[r²SCAN with half a core hole] amorphous indium gallium zinc oxide with an atomic ratio of In:Ga:Zn = 2:1:1, O atom (neighbours Ga at 1.88 Å (which has 4 O), Zn at 1.94 Å (4 O), Zn at 2.03 Å (4 O), Ga at 2.23 Å (5 O)), non-defective cell, melt-quench realization 1, spectrum broadened by 1 eV, photon energies calibrated using the experimental ZnO peak (remark: such values missed their lab check; a learned potential made the glass): X-ray absorption onset E_onset at the O K edge (0.25 Mb criterion) = 532.79 eV, O K-edge XAS intensity-weighted average energy (IWAE, 528–548 eV) = 538.66 eV, X-ray absorption peak energy E_p (O K edge, 1st of 2 peaks) = 535.0 eV, energy position of oxygen K-edge XANES peak 2 of 2 = 537.6 eV
[harmonic transition-state theory on optB88-vdW//rev-vdW-DF2] CH₂NH₂_ad → CH₂NH_ad + H_ad on TiSi₂(021) (C49 phase, Si termination, axes b > c > a) (remark: the same calculation in rev-vdW-DF2 missed its lab check on barriers; the surface itself rearranges): 200 °C forward rate constant, log10(k/s⁻¹) = 2.0, 300 °C forward rate constant, log10(k/s⁻¹) = 3.9, 400 °C forward rate constant, log10(k/s⁻¹) = 5.3, 300 °C reverse rate constant per site at unit coverages, log10(k/s⁻¹) = 3.1
[r²SCAN+rVV10] tetragonal (P42/nmc) Hf0.5Zr0.5O2 with Gd on 6.25% of the cation sites, Ga on 6.25% of the cation sites and compensating vacancies on 3.12% of the O sites, stress-free, one quasi-random Hf14Zr14Gd2Ga2O62 cell (remark: not checked against measurements; 4f levels left out): calculated electronic band gap (counting any defect levels) = 4.48 eV
[LDA on r²SCAN+rVV10 geometries] short-circuited RuO₂(110)/P4mm-BaTiO₃(001)/RuO₂(110) heterostructure with O-terminated RuO₂ at both interfaces, 11 cation planes thick, ending in BaO, rutile RuO2 strained to fit the film, single domain (remark: not checked against measurements; an interface reacted; sensitive to spin): normal component of the electric field within the film (negative if directed against the polarisation) = -0.3 MV/cm
[r2SCAN] non-crystalline InGaZnO₄, In atom (bonded to 5 O; 3.74 Å from the defect) at interstitial H (charge -1; as a hydroxyl; nearest metals Ga at 2.5 Å, Ga at 2.7 Å, In at 2.7 Å, Zn at 2.7 Å and Ga at 2.8 Å) (remark: such values missed their lab check, which had only other elements; a learned potential made the glass; it may ionize in a larger cell; metals trap two of the electrons, and in HSE06 such forms are almost never as stable as charge +1; includes a lasting rearrangement of the glass; the sign means little, as η is near 1): ¹¹⁵In quadrupolar coupling constant C_Q = 154 MHz, electric field gradient asymmetry parameter = 0.99
[harmonic transition-state theory on r²SCAN+rVV10//rev-vdW-DF2] conversion of the ring species cyclo[CCH(O)CH₂CH₂CHCHCH₂CH₂]* to cyclo[CCH(O)CH₂CH₂CCHCH₂CH₂]* with release of H* onto Ir(111) (remark: the same calculation in rev-vdW-DF2 missed its lab check on barriers): 200 °C forward rate constant, log10(k/s⁻¹) = 13.0, 300 °C forward rate constant, log10(k/s⁻¹) = 13.1, 400 °C forward rate constant, log10(k/s⁻¹) = 13.1, 300 °C reverse rate constant per site at unit coverages, log10(k/s⁻¹) = 7.2
[r²SCAN+rVV10] SiMe3(OMe) adsorbed on α-cristobalite SiO2(101) with 2.4 OSiMe3 and 2.4 OH per nm², molecular adsorption, coverage 0.61 nm⁻² (remark: distant slab atoms move, so it may depend on the cell's size; one of several forms of this termination): shortest O-H···O hydrogen bond length, from surface H to acceptor O = 1.70 Å, maximum adsorption-induced C–O bond length change = 0.015 Å, maximum adsorption-induced Si–O bond length change = 0.014 Å
[ωB97M-V/SMD//B3LYP-D4] Zr–O hydrolysis (cluster: ZrF₃-OZr(OH)₃, model for: ZrO₂, reagent and solvent: water), hydrolysis in pure H₂O, 3 explicit waters in addition to the reactants (remark: this method missed its lab check; the metal has fewer neighbors than in many solids, so may react far more easily than its film; the metal may hold too few waters; ωB97M-V's barriers on metals are below measured ones; forms with a further bridge, which can be much lower, were left out): gas-phase electronic contribution to ΔG‡ at 25 °C = 59.9 kJ/mol, solvation part of ΔG_act (continuum model, T = 25 °C) = -20.1 kJ/mol, vibrational zero-point term in the activation Gibbs energy at T = 25 °C = 0.8 kJ/mol, thermal enthalpy contribution to the Gibbs free energy of activation at 25 °C = -2.4 kJ/mol, ΔG‡ − ΔH‡ at 25 °C (entropic term, −TΔS‡) = 6.4 kJ/mol
[r2SCAN] amorphous indium gallium zinc oxide with an atomic ratio of In:Ga:Zn = 2:2:1, O atom (bonded to 3 In and 1 Zn; 2.35 Å from the defect) at interstitial H (charge -1; as a hydroxyl; nearest metals In at 2.6 Å, In at 2.6 Å, In at 2.7 Å, Ga at 2.8 Å and In at 2.8 Å) (remark: not checked against measurements; a learned potential made the glass; it may ionize in a larger cell; metals trap two of the electrons, and in HSE06 such forms are almost never as stable as charge +1; without the cell's charged background, about 0.2 eV higher per unit of positive charge; with the core hole its sign may differ): initial-state ΔBE(O 1s) vs. the O mean in the defect-free film = -0.30 eV, O 1s binding energy shift in the initial-state approximation, relative to the same atom without the defect = 0.12 eV
[r²SCAN+rVV10] tetragonal P42/nmc HfO₂ with La substituting 6.25% of the cation sites and charge-compensating vacancies on 1.56% of the O sites, polar-phase (001) in-plane lattice, ε_∥ = -1%, this phase in its lowest-energy epitaxial orientation, single quasirandom Hf₃₀La₂O₆₃ supercell (remark: the tetragonal cell is distorted, and is tetragonal only on average): volume per cation site = 33.45 Å3, mean of the two in-plane normal stresses (positive in tension) = -5.0 GPa
[r2SCAN] amorphous indium gallium zinc oxide with an atomic ratio of In:Ga:Zn = 2:1:2, O atom (bonded to 2 In and 2 Zn; 3.00 Å from the defect) at an O vacancy (charge 0; the missing O was bonded to 3 In and 1 Ga; nearest metals Ga at 1.6 Å, In at 1.9 Å, In at 2.4 Å, In at 2.4 Å and Ga at 3.5 Å) (remark: not checked against measurements; a learned potential made the glass; with the core hole its sign may differ): initial-state ΔBE(O 1s) vs. the O mean in the defect-free film = 0.12 eV, O 1s binding energy shift in the initial-state approximation, relative to the same atom without the defect = -0.04 eV
[DD-r²SCAN] sapphire (alumina), rhodium on the aluminum site (RhAl), ground-state configuration in each charge state (remark: not checked against measurements): relaxation volume of the defect with charge +1, electron chemical potential at the VBM = 5.2 Å3, relaxation volume for q = +1, E_F at the CBM = 13.2 Å3